First-principles data

With r2SCAN+rVV10, we obtain for triclinic WOBr2I2 [#2] (P-1 order with 71% unlike pairs) an E_f of -1.05 eV/atom.
With r2SCAN meta-GGA, we obtain for tetragonal ordered Cu2Te0.5Se2.5 [#87] an electronic DOS in a window of about ±0.2 eV centered on the Fermi energy of 0.515 states/eV per atom.
With DFT (PBEsol), we obtain for K7Ag5Sb4O16 [P2] an E_f of -1.23 eV/atom.
Calculations on tetragonal Sr5Bi2OTe [#123] (at 4.5 GPa) with DFT (PBEsol) yield an electron effective mass of 0.15 mₑ.
With PBE0, we obtain for trigonal BeCdSeTe [#156] a calculated lowest direct bandgap of 2.897 eV.
Calculations on Pt2AgCu3 [P4/mmm] with HSE06 hybrid DFT yield a calculated band gap of 0.00 eV.
With DFT (PBEsol), we obtain for orthorhombic CoCu3 [#63] (spins 90° spiral) a net magnetic moment μ of 0.00 μ_B/atom.
With DFT (PBEsol), we obtain for orthorhombic LiAuSe [#63] an E_f of -0.57 eV/atom.
With DFT-LDA, we obtain for trigonal Co2AuCu2In [#156] (at 16 GPa) a net magnetic moment μ of 0.22 μ_B/atom.
With HSE06 hybrid DFT, we obtain for orthorhombic Mn2Co3NiAu2N [#42] (-1.5% biaxial strain in the (001) plane) a net magnetic moment μ of 1.59 μ_B/atom.
With DFT (PBEsol), we obtain for Ti2Nb2C3 [R-3m] a stiffness matrix element C33 of 334.2 GPa, a stiffness matrix element C44 of 50.47 GPa, a polycrystalline Poisson's ratio ν (Hill average) of 0.304, a longitudinal sound velocity v_l (polycrystalline) of 7.302 km s⁻¹, a polycrystalline transverse sound velocity of 3.876 km s⁻¹ and a Debye temperature from elastic constants of 566.8 K.
Calculations on cubic PdFe [#221] (on the lattice of CoFe) with DFT (PBEsol) (remark: without LO-TO splitting) yield a highest Γ-point phonon frequency of 282 1/cm.
Calculations on orthorhombic Co5Ge3 [#65] (+2.4% biaxial strain in the (010) plane, other dimensions held) with DFT (PBEsol) (remark: doubtful) yield a strain-induced change in total energy of 19.24 meV per atom.
With DFT (PBEsol), we obtain for rhombohedral PdInSn [#160] a volume of 21.0 A^3/atom.
With SevenNet-0 (machine-learned potential), we obtain for trigonal ordered Mg0.125Cd0.875S0.625Se0.375 [#156] a G_H of 14.12 GPa, a Young's modulus (Voigt–Reuss–Hill average) of 38.58 GPa, a stiffness matrix element C11 of 66.70 GPa, a stiffness matrix element C12 of 41.12 GPa, a stiffness matrix element C13 of 34.20 GPa and a stiffness matrix element C33 of 81.04 GPa.
With HSE06 hybrid DFT, we obtain for double perovskite Cs2KTbCl6 a calculated band gap of 6.42 eV.